Compound, Space group, Case, Functional, Remark, Result
tetragonal Ir₂LaB₂C, No. 139, -, r2SCAN, -, density of states within about 0.2 eV of the Fermi level 0.384 states/eV per atom
hexagonal PtIrTi, No. 194, "(10-10) facet, 11.3 Å thick film", HSE03+SOC, -, calculated band gap 0.00 eV
monoclinic CdSbO₂F, No. 11, "atomically thin sheet, 2-layer slab", HSE06+D3, -, electron affinity 3.71 eV
rhombohedral TaZrTiSe₆, No. 146, "atomically thin sheet, thickness 1 layer", LDA, -, work function 5.33 eV
monoclinic Pd₃Mg₂As₂, No. 12, "(100) facet, 9.5 Å thick film", mTASK, -, work function 4.24 eV
Mg2Cd5STe6, Cm, "neutral Te vacancy (site 1 of 6), 28-atom cell, from the pure elements", PBEsol, -, defect formation energy 2.62 eV
orthorhombic AuAg₃S₂, No. 72, -, PBEsol, doubtful: it relaxed to a cell whose proportions differ from the given one's by over 8%, hole mass (harmonic mean over directions) 0.759 m_e; shear modulus (Hill average) 9.91 GPa; Young's modulus (Hill average) 28.13 GPa; Poisson's ratio (Hill average) 0.419; longitudinal speed of sound in a polycrystal 2.843 km/s
TaCo, Cmcm, "(010) surface, 12.4 Å film", EAM (force field), -, surface energy 2.18 J/m2
tetragonal Al₄NiRu₃, No. 139, -, r2SCAN, -, density of states within about 0.4 eV of the Fermi level 0.419 states/eV per atom
hexagonal Sn₃NiRh₂La₃, No. 189, -, PET-OMat-S (machine-learned potential), -, elastic constant C44 47.07 GPa; Poisson's ratio (Hill average) 0.302; longitudinal speed of sound in a polycrystal 4.110 km/s; transverse speed of sound in a polycrystal 2.190 km/s; elastic Debye temperature 256.4 K
Ba2CePtO6, Fm-3m, -, PBEsol, -, calculated widest gap near the Fermi level 1.409 eV; calculated gap between filled and empty levels 1.409 eV
cubic SnTi₄Te₈, No. 216, -, HSE06, -, net moment 0.15 μB/atom
monoclinic HfCu₂Sr₂Se₅, No. 12, -, r2SCAN, -, lattice constant a 13.55 Å; lattice constant b 4.031 Å; lattice constant c 9.556 Å; density 6.213 g/cm³; mean distance to the nearest neighbour 2.569 Å; β of the conventional cell 116.2 °
HfPdNiAl, P63mc, "Au substituting for Ni, 1 in 8", MS-B86bl, -, density of states within about 0.4 eV of the Fermi level 0.503 states/eV per atom
tetragonal CoFeMn₂, No. 139, "Zn_Mn, sublattice concentration 1/16", N12, doubtful, density of states within about 0.4 eV of the Fermi level 1.113 states/eV per atom; spin polarisation near the Fermi level -8.63 %; net spin moment of the cell 7.937 μB; largest spin moment on one atom 1.978 μB
V₂PtTe₆, -, "As_Te (next to 1 Pt and 2 V) in a sheet, sublattice concentration 1/18", HSE06, -, density of states within about 0.4 eV of the Fermi level 0.228 states/eV per atom; spin polarisation near the Fermi level -1.78 %; largest spin moment on one atom 2.001 μB
monoclinic BiRuAs, No. 14, "(010) facet, 9.7 Å thick film", vdW-DF2, doubtful: it includes the strain energy of another functional's geometry, surface energy 0.71 J/m2
tetragonal InAuPd₂, No. 123, "Ni_Au, sublattice concentration 1/8", PET-OMat-S (machine-learned potential), -, substitution energy 0.60 eV
monoclinic BiAs₃S₆, No. 11, "atomically thin sheet, thickness 1 layer", LDA, -, ionization energy 5.26 eV
tetragonal GaPd₂SrSi, No. 129, -, PBEsol, -, calculated band gap 0.00 eV
rhombohedral ordered Mg₀.₂Cd₀.₈S, No. 160, "(11-20) facet, 4.1 Å thick film", PBEsol, -, calculated band gap 2.28 eV
monoclinic WTa₁₀, No. 12, "(001) facet, 12.3 Å thick film", BEEF-vdW, doubtful: it includes the strain energy of another functional's geometry, surface energy 2.93 J/m2
tetragonal Ga₄Zn₃PtBa₂, No. 115, "Va_Ga⁰ (site 2 of 3), 30-atom host supercell", HSE06, -, density of states within about 0.4 eV of the Fermi level 0.392 states/eV per atom
Sr2CaI6, C2/m, -, vdW-DF2, -, energy of formation -2.23 eV/atom
trigonal Mg₂GeO₄, No. 164, -, PBEsol, -, static permittivity 8.6
orthorhombic ordered In₀.₈Ga₀.₂Te, No. 71, "(010) facet, 6.1 Å thick film", HSE06, doubtful: it includes the strain energy of another functional's geometry, surface energy 0.10 J/m2
rhombohedral AlTi₃Mg₂S₈, No. 166, -, HSE06, -, density of states within about 0.4 eV of the Fermi level 0.004 states/eV per atom; largest spin moment on one atom 0.862 μB
Pb4S3Se, P2/m, "neutral S vacancy (site 1 of 3), 32-atom cell", LDA, -, calculated gap between filled and empty levels 0.000 eV
cubic RhMoZrHf, No. 216, "Rh_Zr⁰, 32-atom cell, chemical potentials of the pure elements", r2SCAN+SOC, -, defect formation energy 0.84 eV
Y3PdZn3Ge2, P-62m, -, r2SCAN, -, volume 19.6 Å³/atom
monoclinic CsClF₂, No. 12, "(100) facet, 12.5 Å thick film", PBEsol, -, surface energy 0.07 J/m2
hexagonal PdHfSi, No. 189, -, PBEsol, -, energy of formation -0.98 eV/atom